Simulation summary

| crystal | theory | remark | result |
|---|---|---|---|
| one Si atom on free-standing graphene with a single C vacancy | HSE06-D3(BJ) on r2SCAN+rVV10 geometries | r2SCAN+rVV10 missed the one such barrier measured; partly strain, at r2SCAN+rVV10's lattice constant | penetration TS energy referenced to an adatom on the defect-free sheet -7.85 eV |
| system of one Se atom and an unsupported 1H-WS2 monolayer with one vacant S site in its upper face | HSE06-D3(BJ) on r2SCAN+rVV10 geometries | r2SCAN+rVV10 missed the one such barrier measured; bonds of the sheet break open; the guest pulls one of the sheet's atoms from its place; partly strain, at r2SCAN+rVV10's lattice constant | penetration TS energy referenced to an adatom on the defect-free sheet 4.23 eV |
| one Br atom on free-standing graphene with a six-atom hole (one ring) whose 6 rim atoms are replaced by N | r2SCAN+rVV10 | barely checked against measurements | lowest-energy-site energy relative to adsorption on the pristine layer 0.20 eV |